First-principles data

formula, space group, system, method, remark, result
Pb2In2STe4, R3m, on the lattice of Pb2Bi2STe4, TASK, -, density of states within about 0.2 eV of the Fermi level 0.227 states/eV per atom
Ca2PdRh, "Fm-3m, no. 225", -, revTPSS, -, density of states within about 0.2 eV of the Fermi level 0.354 states/eV per atom
ScPt2Si2, "I4/mmm, no. 139", -, LDA, -, density of states within about 0.2 eV of the Fermi level 0.622 states/eV per atom
Mo4W5, "P-3m1, no. 164", "[1-100], [0001] shear strain component = +3%", r²SCAN, -, density of states within about 0.2 eV of the Fermi level 0.476 states/eV per atom; energy relative to the unstrained cell 6.593 meV/atom; shear stress 4.680 GPa
MgZrPdGa, F-43m, -, r²SCAN, -, "density of states within about 0.2 eV of the Fermi level 0.383 states/eV per atom; mean Fermi velocity 5.930 10⁵ m/s; Drude plasma energy (mean over directions) 4.889 eV; resistivity times mean free path, ρλ (mean over directions) 13.92 10⁻¹⁶ Ω m²"
V3Cu, "Cmmm, no. 65", P = 20 GPa, r²SCAN, -, density of states within about 0.2 eV of the Fermi level 0.783 states/eV per atom; mean Fermi velocity 3.755 10⁵ m/s
TaV2W3C3, P3m1, -, rSCAN, -, density of states within about 0.2 eV of the Fermi level 0.385 states/eV per atom
LaCuTe, "P4/nmm, no. 129", -, HISS, -, density of states within about 0.2 eV of the Fermi level 0.139 states/eV per atom
PtNi5, "P-6m2, no. 187", +1.5% biaxial (0001) strain at constant perpendicular cell length, HSE06, -, density of states within about 0.2 eV of the Fermi level 0.244 states/eV per atom; spin polarisation near the Fermi level 8.40 %; largest spin moment on one atom 1.333 μB
GeSiC, P3m1, at 3 GPa, GFN1-xTB (tight binding), -, density of states within about 0.2 eV of the Fermi level 0.200 states/eV per atom
Nb2V3Al, "R-3m, no. 166", +2.4% equibiaxial strain in (11-20), PBEsol, -, "density of states within about 0.2 eV of the Fermi level 1.015 states/eV per atom; energy relative to the unstrained cell 13.31 meV/atom; mean in-plane stress, positive in tension 5.730 GPa"
Mn2Fe3, Fmmm, -, HSE06, doubtful: it relaxed to a cell whose proportions differ from the given one's by over 8%, density of states within about 0.2 eV of the Fermi level 0.430 states/eV per atom; spin polarisation near the Fermi level -43.73 %; largest spin moment on one atom 4.145 μB
TaZr2TiN4, "Pmm2, no. 25", constrained to the HfZr2TiN4 lattice, GAM, -, density of states within about 0.2 eV of the Fermi level 0.391 states/eV per atom
InSnSb, "P6_3mc, no. 186", "+2.4% uniaxial deformation along [0001], cell otherwise fixed", LDA, -, density of states within about 0.2 eV of the Fermi level 0.439 states/eV per atom
Ba3CaAu, "Pm-3m, no. 221", -, r²SCAN, -, "density of states within about 0.2 eV of the Fermi level 1.022 states/eV per atom; Drude plasma energy (mean over directions) 2.432 eV; resistivity times mean free path, ρλ (mean over directions) 35.59 10⁻¹⁶ Ω m²"
MoRu3Si2, "P4/mmm, no. 123", -, r²SCAN, -, density of states within about 0.2 eV of the Fermi level 0.367 states/eV per atom